According to HSE, Hf15O32Si in P1, No. 1 has a theoretical band-gap energy of 5.77 eV.
According to HSE, SeTe4Zn5 in P3m1, No. 156 has a theoretical band-gap energy of 1.51 eV.
At the HSE level, BaSiO3 in P21/c shows a theoretical band-gap energy of 6.49 eV.
According to r²SCAN, La3Mg4Sn4 in Immm, No. 71 (no spin) has a theoretical band-gap energy of 0.00 eV.
At the r²SCAN level, HfMoNb2 in F-43m, No. 216 shows a theoretical band-gap energy of 0.00 eV.
At the r²SCAN+rVV10 level, antifluorite Na2S in Fm-3m shows a theoretical band-gap energy of 3.11 eV.
At the HSE level, F6NbPb in C2/m, No. 12 shows a theoretical band-gap energy of 2.14 eV.
According to r²SCAN, stannite-type Cu2S4SiZn has a theoretical band-gap energy of 1.65 eV. As measured, Cu2S4SiZn (orthorhombic, wurtzite-derived, Pmn21) has a band gap of 3.04 eV.